Q: What does r2SCAN meta-GGA give for monoclinic Al7 Ca5 Cu16 La1 [Cm]?
A: The volume is 17.1 Å³/atom.

Q: What does vdW-DF3-opt2 give for monoclinic Ba1 Mo1 S4 [C2/m]?
A: The volume is 27.2 Å³/atom.

Task: estimate the rev-vdW-DF2 result for orthorhombic B1 I1 O1 [Pnma].
Answer: volume 23.3 Å³/atom

Q: What does HSE06 hybrid DFT give for hexagonal Cu1 Se7 Si1 Y3 [P63]?
A: The volume is 23.0 Å³/atom.